Calculated properties

When NbFe<sub>2</sub> (space group Fd-3m) is calculated with r²SCAN, the lightness in the CIE L*a*b* color space is 81, the CIELAB a* is 1, the color parameter b* is 1 and the colour coordinate C* (CIELAB) is 2.